{"formula": "rock-salt TiN", "sg": "Fm-3m", "case": "(111) biaxial strain, ε = -1.2%", "expt.": "unstrained TiN (Fm-3m): resistivity = 25 μΩ cm (bulk), resistivity = 21.7 μΩ cm (bulk)", "xc": "PBEsol", "resistivity from phonons at 300 K (in the basal plane) [μΩ cm]": 12.87, "resistivity from phonons at 300 K (along c) [μΩ cm]": 13.53, "electron-phonon coupling constant λ": 0.648, "electrons' mean free path at 300 K [nm]": 4.666}
{"formula": "ZrHf2Se2Te4", "sg": "P3m1", "case": "ε_[11-20] = -1.6%, uniaxial", "xc": "r2SCAN+D3(BJ)", "lowest optical phonon at the zone centre (negative if imaginary) [cm⁻¹]": 16.92}
{"formula": "Ag2Mg2Ca", "sg": "I4/mmm", "case": "(100) biaxial strain, ε = +2%", "xc": "PBEsol", "remark": "doubtful: the k-mesh, or the interpolation on it, may be too coarse", "energy relative to the unstrained cell [meV/atom]": 2.890, "mean in-plane stress, positive in tension [GPa]": 0.753}
{"formula": "CuLaN", "sg": "P42/mmc", "xc": "r2SCAN", "resistivity times mean free path, ρλ (along c) [10⁻¹⁶ Ω m²]": 18.05}
{"formula": "Sr2GeSiN4", "sg": "I-4", "xc": "LDA+SOC", "remark": "doubtful: it includes the strain energy of another functional's geometry", "formation energy [eV/atom]": -1.2}
{"formula": "Cu2GeS3", "sg": "Imm2", "case": "ε_[001] = +1.2%, uniaxial", "xc": "CHGNet 0.3.0 (machine-learned potential)", "volume [Å³/atom]": 19}
{"formula": "Ba2GaNbO6", "sg": "Fm-3m", "xc": "rMGGAC", "remark": "doubtful", "hole mass (harmonic mean over directions) [m_e]": 1.313}
{"formula": "NaRb2P", "sg": "P63/mmc", "case": "(0001) biaxial strain, ε = -0.75%", "xc": "PBEsol", "computed smallest direct gap [eV]": 0.313}
{"formula": "LiNbOsSi", "sg": "F-43m", "xc": "r2SCAN", "static dielectric constant": 39}
{"formula": "PdSe5", "sg": "P2/m", "xc": "LDA", "computed band gap [eV]": 0.0}
{"formula": "Sc5InYN7", "sg": "R3m", "xc": "PET-OMat-S+D3(BJ) (machine-learned potential)", "volume [Å³/atom]": 12}
{"formula": "InNaS2", "sg": "P3m1", "xc": "PET-MAD-S 1.6 (machine-learned potential)", "lowest optical phonon at the zone centre (negative if imaginary) [cm⁻¹]": 88.63}